Computed values

crystal  symmetry  system  functional  result
HfTiO4  Pc  -2.4% biaxial strain in the (001) plane  HSE06 hybrid DFT  calculated direct band gap 4.799 eV
Co₂PdSi₆  I4/mmm, No. 139  -  SevenNet-0 (machine-learned potential)  V/N 14.0 A^3/atom